First-principles data

Al4 C4 Sn1 in P63mc, hexagonal
functional: r2SCAN
bulk modulus: 163 GPa

(110) Ga2 N4 Ti1 Zn1 surface in I-42m, tetragonal
functional: r2SCAN+rVV10
remark: from the mean of two faces 1.8 eV apart
semilocal electron affinity: 2.57 eV
semilocal ionisation energy: 5.58 eV